Computed values

With SevenNet-l3i5 (machine-learned potential), we obtain for Ir₂CoSi₄ (space group C2/m) (remark: without LO-TO splitting) a top optical phonon of 415 cm-1.
Calculations on CsClF₂ (space group R-3m) with DFT-PBEsol (remark: without LO-TO splitting) yield a top optical phonon of 454 cm-1.
With SevenNet-l3i5+D3(BJ) (machine-learned potential), we obtain for ordered Zn₂Sn₀.₅Si₀.₅O₄ (space group P3m1) (remark: without LO-TO splitting) a top optical phonon of 847 cm-1.
Calculations on NbMoHf (space group P4/nmm) with DFT-PBEsol (remark: without LO-TO splitting) yield a top optical phonon of 228 cm-1.
Calculations on C₂₃H₁₁F₅Te₂S₂ (space group P-1) with HSE06+D3(BJ) (remark: without LO-TO splitting) yield a top optical phonon of 3277 cm-1.
Calculations on FeHfSi (space group P4/nmm) with DFT-PBEsol (remark: without LO-TO splitting) yield a top optical phonon of 421 cm-1.
Calculations on Pd₁₂Cr (space group Im-3) with DFT-PBEsol (remark: not the ground state; without LO-TO splitting) yield a top optical phonon of 225 cm-1.
Calculations on Ti6C3N2 (space group C2/m) with SevenNet-l3i5 (machine-learned potential) (remark: without LO-TO splitting) yield a top optical phonon of 685 cm-1.
With PET-OMat-S (machine-learned potential), we obtain for Mn3Ni (space group Pm-3n) (remark: without LO-TO splitting) a top optical phonon of 295 cm-1.
Calculations on GaRhSc (space group Pnma) with MACE-MPA-0 (machine-learned potential) (remark: without LO-TO splitting) yield a top optical phonon of 249 cm-1.
With MACE-MPA-0 (machine-learned potential), we obtain for TiCaGe₂O₇ (space group C2) (remark: without LO-TO splitting) a top optical phonon of 808 cm-1.
Calculations on CGe₁₃Si₂ (space group P3m1) with PET-OMAD-S (machine-learned potential) (remark: without LO-TO splitting) yield a top optical phonon of 606 cm-1.
Calculations on RuTa₄ (space group I4/m) with DFT-HSE06 (remark: without LO-TO splitting) yield a top optical phonon of 204 cm-1.
With DFT-r2SCAN, we obtain for B2 RuGa (space group Pm-3m) (remark: without LO-TO splitting) a top optical phonon of 219 cm-1.
With DFT-PBEsol, we obtain for SnCu₂SrSb₂ (space group P-3m1) (remark: without LO-TO splitting) a top optical phonon of 188 cm-1.
With PET-MAD-S 1.6 (machine-learned potential), we obtain for NaBrF₆ (space group R-3m) (remark: without LO-TO splitting) a top optical phonon of 566 cm-1.
Calculations on α-NbO2 (space group I41/a) with MACE-MPA-0 (machine-learned potential) (remark: without LO-TO splitting) yield a top optical phonon of 626 cm-1.
Calculations on GaIn₄BN₆ (space group P3) with SevenNet-l3i5+D3(BJ) (machine-learned potential) (remark: without LO-TO splitting) yield a top optical phonon of 832 cm-1.
Calculations on Ti7Mo (space group P4/mmm) with PET-OMAD-S (machine-learned potential) (remark: without LO-TO splitting) yield a top optical phonon of 237 cm-1.
Calculations on Co₄Hf₃Ge₄ (space group Immm) with PET-OMat-S (machine-learned potential) (remark: without LO-TO splitting) yield a top optical phonon of 300 cm-1.
Calculations on AlAg₂BaSe₄ (space group I-42m) with DFT-PBEsol (remark: without LO-TO splitting) yield a top optical phonon of 344 cm-1.
With DFT-PBEsol, we obtain for ScHf₂N (space group P6₃/mmc) (remark: without LO-TO splitting) a top optical phonon of 496 cm-1.
Calculations on Pd₅Si (space group C2/m) with SevenNet-l3i5 (machine-learned potential) (remark: without LO-TO splitting) yield a top optical phonon of 348 cm-1.
Calculations on Fe₂LaC₂ (space group I4/mmm) with DFT-r2SCAN (remark: without LO-TO splitting) yield a top optical phonon of 598 cm-1.